First-principles data

When the (100) La6RuTe5 surface [C2/m] (11.0 Å thick film) is calculated with PET-OMat-S (machine-learned potential), the surface energy is 0.66 J/m2.
When the (110) L21 GaNi2Sc surface (4.2 Å thick film) is calculated with PET-OMat-S (machine-learned potential), the surface energy is 1.14 J/m2.